DFT results

ilmenite-type ZnSnO₃ (R3̄, No. 148), (101̄1) face, film thickness 17.5 Å; HLE16; CBM depth below vacuum: 6.03 eV
SrHN (I4mm, No. 107), (110) face, film thickness 15.9 Å; GGA-PBEsol; CBM depth below vacuum: 1.26 eV
Na3Sr3Sb2Bi (P-62m), (10-10) surface, 21.3 Å film; r²SCAN+D4; CBM depth below vacuum: 2.08 eV
Hf₂ZrS₂Se₄, neutral antisite sulfur on the selenium sublattice (next to 2 Hf and 1 Zr) in a sheet, periodic cell with 27 atoms; rVV10; CBM depth below vacuum: 5.13 eV